EV93 run on tetragonal MnRh₂Al (No. 123) finished: net magnetic moment μ = 1.0 Bohr magnetons per atom
DFT-PBEsol run on rhombohedral Nb₂Co₃Zn₂ (No. 166), spins antiparallel between neighbouring (101̄0) planes finished: net magnetic moment μ = 0.0 Bohr magnetons per atom
HSE06+D3(BJ) run on monoclinic vanadium(III) bromide (No. 12) finished: net magnetic moment μ = 0.5 Bohr magnetons per atom
TM run on Ti3GeO (Pm-3m), on the lattice of Ti3PbO finished: net magnetic moment μ = 0.5 Bohr magnetons per atom